Simulation summary

HSE06 on r2SCAN geometries gives a Zn atom (bonded to 4 O; 2.44 Å from the defect) at interstitial H (charge +1; as a hydroxyl; nearest metals Zn at 2.4 Å, Zn at 2.6 Å, Ga at 2.6 Å, In at 2.8 Å and Ga at 2.8 Å) in amorphous 1:1:2 indium-gallium-zinc oxide (remark: such values missed their lab check; a learned potential made the glass) a quadrupole coupling C_Q of ⁶⁷Zn of 18.5 MHz. HSE06 on r2SCAN geometries gives a Zn atom (bonded to 4 O; 3.09 Å from the defect) at an O vacancy (charge +2; the missing O was bonded to 1 In, 2 Ga and 1 Zn; nearest metals In at 2.3 Å, Ga at 2.3 Å, Ga at 2.4 Å, Zn at 2.9 Å and Ga at 3.0 Å) in amorphous 3:2:1 indium-gallium-zinc oxide (remark: such values missed their lab check; a learned potential made the glass) a quadrupole coupling C_Q of ⁶⁷Zn of 36.1 MHz. HSE06 on r2SCAN geometries gives a Zn atom (bonded to 4 O; 2.78 Å from the defect) at interstitial H (charge -1; as a hydroxyl; nearest metals Ga at 2.3 Å, Zn at 2.3 Å, Zn at 2.6 Å, Zn at 2.7 Å and Zn at 2.8 Å) in amorphous 1:3:6 indium-gallium-zinc oxide (remark: such values missed their lab check; a learned potential made the glass; metals trap two of the electrons, and in HSE06 such forms are almost never as stable as charge +1) a quadrupole coupling C_Q of ⁶⁷Zn of 26.0 MHz. r2SCAN with semicore states predicts that a Zn atom (bonded to 4 O at 1.91 to 2.00 Å) in amorphous In-Zn-O with In:Zn = 1:2 (pristine, quenched model 3) (remark: such values missed their lab check; a learned potential made the glass) has a quadrupole coupling C_Q of ⁶⁷Zn of -18.6 MHz. LAK on r2SCAN geometries gives a Zn atom (bonded to 4 O; 3.56 Å from the defect) at an O vacancy (charge +2; the missing O was bonded to 1 In and 3 Zn; nearest metals Zn at 2.0 Å, Zn at 2.2 Å, Zn at 2.5 Å, In at 2.6 Å and In at 3.3 Å) in amorphous In-Zn-O with In:Zn = 1:5 (remark: such values missed their lab check; a learned potential made the glass) a quadrupole coupling C_Q of ⁶⁷Zn of 28.3 MHz. HSE06 on r2SCAN geometries predicts that a Zn atom (bonded to 4 O; 2.36 Å from the defect) (the higher in coupling of 2 such) at an O vacancy holding two H (charge +2; as one H on metal and a hydroxyl; the missing O was bonded to 3 In; nearest metals In at 2.0 Å, In at 2.1 Å, In at 2.3 Å, Zn at 3.4 Å and In at 3.6 Å) in amorphous In-Zn-O with In:Zn = 5:1 (remark: such values missed their lab check; a learned potential made the glass) has a quadrupole coupling C_Q of ⁶⁷Zn of 17.5 MHz. LAK on r2SCAN geometries gives a Zn atom (bonded to 5 O; 3.73 Å from the defect) at an O vacancy holding one H (charge +1; as H on metal; the missing O was bonded to 1 Ga and 3 Zn; nearest metals Zn at 2.0 Å, Zn at 2.2 Å, Ga at 2.3 Å, Zn at 2.7 Å and Zn at 3.3 Å) in amorphous 2:1:2 indium-gallium-zinc oxide (remark: such values missed their lab check; a learned potential made the glass) a quadrupole coupling C_Q of ⁶⁷Zn of 7.2 MHz. r2SCAN with semicore states predicts that a Zn atom (bonded to 5 O at 2.02 to 2.13 Å) in amorphous 5:1:6 indium-gallium-zinc oxide (pristine, quenched model 7) (remark: such values missed their lab check; a learned potential made the glass) has a quadrupole coupling C_Q of ⁶⁷Zn of 24.5 MHz. LAK on r2SCAN geometries gives a Zn atom (bonded to 4 O; 3.92 Å from the defect) at an O vacancy (charge +2; the missing O was bonded to 1 In, 1 Ga and 1 Zn; nearest metals Zn at 2.5 Å, In at 2.8 Å, Ga at 2.9 Å, Ga at 3.2 Å and Zn at 3.3 Å) in amorphous In-Ga-Zn oxide (In:Ga:Zn = 1:2:1) (remark: such values missed their lab check; a learned potential made the glass; the sign means little, as η is near 1) a quadrupole coupling C_Q of ⁶⁷Zn of -19.0 MHz. HSE06 on r2SCAN geometries gives a Zn atom (bonded to 5 O; 3.92 Å from the defect) at an O vacancy (charge +2; the missing O was bonded to 2 In and 1 Zn; nearest metals Zn at 2.2 Å, In at 2.6 Å, In at 2.6 Å, Zn at 2.9 Å and In at 3.1 Å) in amorphous 3:1:2 indium-gallium-zinc oxide (remark: such values missed their lab check; a learned potential made the glass) a quadrupole coupling C_Q of ⁶⁷Zn of 16.2 MHz. r2SCAN gives a Zn atom (bonded to 4 O; 2.73 Å from the defect) at an O vacancy (charge +2; the missing O was bonded to 2 In and 2 Zn; nearest metals In at 2.1 Å, In at 2.2 Å, Zn at 2.4 Å, Zn at 2.7 Å and Zn at 3.3 Å) in amorphous In-Zn oxide (In:Zn = 1:1) (remark: such values missed their lab check; a learned potential made the glass) a quadrupole coupling C_Q of ⁶⁷Zn of -32.8 MHz and a field-gradient asymmetry η of 0.77. r2SCAN gives a Zn atom (bonded to 4 O; 3.54 Å from the defect) at an O vacancy (charge +2; the missing O was bonded to 1 Ga and 3 Zn; nearest metals Ga at 1.8 Å, Zn at 2.2 Å, Zn at 2.3 Å, Zn at 2.3 Å and Zn at 3.1 Å) in amorphous Ga-Zn-O with Ga:Zn = 1:2 (remark: such values missed their lab check; a learned potential made the glass) a quadrupole coupling C_Q of ⁶⁷Zn of -27.8 MHz and a field-gradient asymmetry η of 0.51. LAK on r2SCAN geometries predicts that a Zn atom (bonded to 4 O at 1.95 to 2.05 Å) in amorphous In-Zn-O with In:Zn = 1:3 (pristine, quenched model 6) (remark: such values missed their lab check; a learned potential made the glass) has a quadrupole coupling C_Q of ⁶⁷Zn of 18.8 MHz. r2SCAN with semicore states predicts that a Zn atom (bonded to 4 O at 1.92 to 2.07 Å) (the lower in coupling of 2 such) in amorphous Ga-Zn-O with Ga:Zn = 1:1 (pristine, quenched model 6) (remark: such values missed their lab check; a learned potential made the glass) has a quadrupole coupling C_Q of ⁶⁷Zn of -21.8 MHz. r2SCAN with semicore states gives a Zn atom (bonded to 4 O at 1.86 to 2.08 Å) in amorphous In-Ga-Zn oxide (In:Ga:Zn = 2:3:1) (defect-free, quenched sample 3) (remark: such values missed their lab check; a learned potential made the glass; the sign means little, as η is near 1) a quadrupole coupling C_Q of ⁶⁷Zn of -24.0 MHz. r2SCAN gives a Zn atom (bonded to 4 O; 3.23 Å from the defect) at interstitial H (charge -1; as H on metal; nearest metals Zn at 1.7 Å, Zn at 1.7 Å, Ga at 2.9 Å, Zn at 3.2 Å and Zn at 3.2 Å) in amorphous Ga-Zn-O with Ga:Zn = 1:5 (remark: such values missed their lab check; a learned potential made the glass; usually not the lowest form at this charge) a quadrupole coupling C_Q of ⁶⁷Zn of -17.2 MHz and a field-gradient asymmetry η of 0.71. r2SCAN gives a Zn atom (neighbours O at 1.88, 1.91 and 2.03 Å; nearest metal Ga at 3.14 Å; 2.59 Å from the defect) at an O vacancy (charge +2; the missing O was bonded to 2 Ga and 1 Zn; nearest metals Ga at 2.1 Å, Ga at 2.5 Å, Zn at 2.6 Å, Ga at 2.9 Å and Ga at 3.3 Å) in amorphous Ga-Zn oxide (Ga:Zn = 5:1) (remark: such values missed their lab check; a learned potential made the glass; includes a lasting rearrangement of the glass) a quadrupole coupling C_Q of ⁶⁷Zn of 42.0 MHz and a field-gradient asymmetry η of 0.69. r2SCAN with semicore states gives a Zn atom (bonded to 4 O at 1.92 to 2.10 Å) in amorphous 2:1:3 indium-gallium-zinc oxide (pristine, quenched model 3) (remark: such values missed their lab check; a learned potential made the glass) a quadrupole coupling C_Q of ⁶⁷Zn of -26.6 MHz. r2SCAN gives a Zn atom (bonded to 4 O; 2.57 Å from the defect) at an O vacancy with one H 2.6 Å away (charge -1; as H on metal; the missing O was bonded to 2 In and 1 Zn; the metals nearest to the vacant site are In at 1.5 Å, In at 1.9 Å, Zn at 3.3 Å, Zn at 3.4 Å and Zn at 3.5 Å) in low-density non-crystalline InGaZnO$_{4}$ (mass density 5.53 g/cm³) (remark: such values missed their lab check; a learned potential made the glass; the structure isn't a minimum in HSE06; metals trap two of the electrons, and in HSE06 such forms are almost never as stable as charge +1) a quadrupole coupling C_Q of ⁶⁷Zn of 25.5 MHz and a field-gradient asymmetry η of 0.09. r2SCAN predicts that a Zn atom (bonded to 5 O; 3.36 Å from the defect) at an O vacancy with one H 3.8 Å away (charge -1; as H on metal; the missing O was bonded to 3 Ga; the metals nearest to the vacant site are Ga at 1.4 Å, In at 2.1 Å, Zn at 2.4 Å, Ga at 3.3 Å and Ga at 3.4 Å) in amorphous 1:3:2 indium-gallium-zinc oxide (remark: such values missed their lab check; a learned potential made the glass; metals trap two of the electrons, and in HSE06 such forms are almost never as stable as charge +1) has a quadrupole coupling C_Q of ⁶⁷Zn of -11.0 MHz and a field-gradient asymmetry η of 0.84. r2SCAN with semicore states predicts that a Zn atom (bonded to 4 O at 1.94 to 1.99 Å) in amorphous In-Zn-O with In:Zn = 2:1 (pristine, quenched model 3) (remark: such values missed their lab check; a learned potential made the glass) has a quadrupole coupling C_Q of ⁶⁷Zn of -9.4 MHz. r2SCAN with semicore states predicts that a Zn atom (bonded to 4 O at 1.94 to 2.05 Å) in amorphous Ga-Zn oxide (Ga:Zn = 2:1) (defect-free, quenched sample 5) (remark: such values missed their lab check; a learned potential made the glass) has a quadrupole coupling C_Q of ⁶⁷Zn of -22.1 MHz. r2SCAN gives a Zn atom (bonded to 5 O; to 4 O without the defect; 2.43 Å from the defect) at interstitial H (charge +1; as a hydroxyl; nearest metals Zn at 2.4 Å, Zn at 2.4 Å, Zn at 2.5 Å, Zn at 2.7 Å and In at 2.7 Å) in amorphous 1:1:4 indium-gallium-zinc oxide (remark: such values missed their lab check; a learned potential made the glass) a quadrupole coupling C_Q of ⁶⁷Zn of 15.5 MHz and a field-gradient asymmetry η of 0.56.